titanium tritelluride (space group P21/m), pressurized to 8 GPa by rVV10 -> atomic volume 24.6 Å^3/atom
InSe2Y (space group R-3m) by WC (remark: doubtful) -> electron effective mass 0.60 m0
AuSi2Ti (space group P4/mmm) by SevenNet-0 (machine-learned potential) (remark: doubtful: it relaxed to a cell whose proportions differ from the given one's by over 8%) -> compression modulus 123 GPa
CuO3Ru (space group Pmmm) by BEEF-vdW -> near-Fermi-level density of states (DOS, window half-width ≈ 0.2 eV) 0.620 states/eV per atom
MoN4Zn3 (space group Pmn21), (001) biaxial strain, ε_∥ = -3%, ε_⊥ = 0 by DFT-r2SCAN -> theoretical minimum direct energy gap 2.730 eV
AuCs4P2Rb (space group R-3m) by HSE03 -> atomic volume 38.1 Å^3/atom
NiRu3Y2 (space group R-3m) by DFT-PBEsol -> atomic volume 16.6 Å^3/atom
AlGa3O10Zn4 (space group Fmm2) by r²SCAN+rVV10 -> atomic volume 10.4 Å^3/atom